Simulation summary

transition-state theory on rev-vdW-DF2//r2SCAN+rVV10 predicts that the etch step H2O2(g) → H2O (near the surface, with no covalent bond to it) + O (on the site's own Ge and its neighbour Si), with the surface's Ge-Si (the named bond) parted (the first reaction of H2O2 near the Ge-Si dimer bond of (*Si)2(*SiH)GeH; Ge in place of the reacting Si atom) on Si(100)-(2×1), with one H on each dimer atom (1.18 nm² cell) (remark: r2SCAN+rVV10 missed its lab check on barriers; another bond may react more easily) has a log10 of the reaction rate per free site (s⁻¹) from the gas at 1 Torr and 25 °C of -3.8, a log10 of the reaction rate per free site (s⁻¹) from the gas at 1 Torr and 250 °C of -1.1, a log10 of the reaction rate per free site (s⁻¹) from the gas at 1 Torr and 600 °C of 0.5, a log10 of the rate constant (s⁻¹) from the adsorbed state at 25 °C of 3.1 and a log10 of the rate constant (s⁻¹) from the adsorbed state at 250 °C of 6.8.